Calculated properties

| Formula | Symmetry | Theory | Remark | Highest Γ-point phonon frequency [cm⁻¹] |
|---|---|---|---|---|
| orthorhombic Pt$_2$Pd$_2$In | Immm | PBEsol | without LO-TO splitting | 198 |
| tetragonal RuNiRh | I4mm | PBEsol | without LO-TO splitting | 261 |